Computed values

Formula & Symmetry & Method & Remark & Result \\
\hline
Bi2GeS4 & R-3m & r2SCAN+rVV10 & - & Δa/a (%) per 1% ΔV/V 0.17; Δc/c0 in percent at a ΔV/V0 of 1% 0.67 \\
BeGeP2 & I-42d & r2SCAN + spin-orbit coupling & The undoped crystal's own electrons and holes change the coefficient by 10 μV/K or more up to 10¹⁸ per cm³ at 900 K, and the second set's often at heavier doping and lower temperature too. Those values hang on the gap, and on giving electrons and holes the same relaxation time. r2SCAN usually makes a gap too narrow. HSE06 gives these bands a gap of 1.58 eV & σ/τ at zero doping and T = 600 K 0.00013 ×10¹⁸ per Ω m s; σ/τ at zero doping and T = 900 K 0.0098 ×10¹⁸ per Ω m s \\